According to r²SCAN, BaAl2GeO6 (C2/c) has a me* of 0.44 m_0.
According to r²SCAN, V5Pt4Ga (P4/mmm) has an avg. Bader charge (V) of 1.03 e, an avg. Bader charge (Pt) of -1.12 e and an avg. Bader charge (Ga) of -0.68 e.